{"formula": "Fr2NiCl6", "sg": "Fm-3m, cubic", "xc": "PET-MAD-S 1.6 (machine-learned potential)", "remark": "without LO-TO splitting", "highest Γ-point phonon frequency [cm-1]": 337}
{"formula": "Co4PdNi", "sg": "P3m1, trigonal", "xc": "EAM (force field)", "remark": "without LO-TO splitting", "highest Γ-point phonon frequency [cm-1]": 309}
{"formula": "K2CdSiTe4", "sg": "I-42m, tetragonal", "xc": "DFT (PBEsol)", "remark": "without LO-TO splitting", "highest Γ-point phonon frequency [cm-1]": 337}
{"formula": "Fe4Ir", "sg": "I4/m, tetragonal", "xc": "DFT (PBEsol)", "remark": "without LO-TO splitting", "highest Γ-point phonon frequency [cm-1]": 298}
{"formula": "Pd3As2", "sg": "Ibam, orthorhombic", "xc": "PET-MAD-S 1.6 (machine-learned potential)", "remark": "without LO-TO splitting", "highest Γ-point phonon frequency [cm-1]": 319}
{"formula": "Hf6Al2N", "sg": "Fm-3m, cubic", "xc": "PET-OMat-S (machine-learned potential)", "remark": "without LO-TO splitting", "highest Γ-point phonon frequency [cm-1]": 508}
{"formula": "Ag2GeTe3", "sg": "Cc, monoclinic", "xc": "DFT (PBEsol)", "remark": "without LO-TO splitting", "highest Γ-point phonon frequency [cm-1]": 224}
{"formula": "Ni4Al", "sg": "Imma, orthorhombic", "xc": "DFT (PBEsol)", "remark": "without LO-TO splitting", "highest Γ-point phonon frequency [cm-1]": 365}
{"formula": "FePt2Au", "sg": "R-3m, rhombohedral", "xc": "EAM (force field)", "remark": "without LO-TO splitting", "highest Γ-point phonon frequency [cm-1]": 247}
{"formula": "cadmium metastannate", "sg": "R3c, rhombohedral", "xc": "MACE-MPA-0 (machine-learned potential)", "remark": "without LO-TO splitting", "highest Γ-point phonon frequency [cm-1]": 665}
{"formula": "Sr3Mg2Zn7", "sg": "C2/m", "xc": "DFT (PBEsol)", "remark": "without LO-TO splitting", "highest Γ-point phonon frequency [cm-1]": 248}
{"formula": "Rb3CrH6", "sg": "Fm-3m, cubic", "xc": "DFT (PBEsol)", "remark": "without LO-TO splitting", "highest Γ-point phonon frequency [cm-1]": 1600}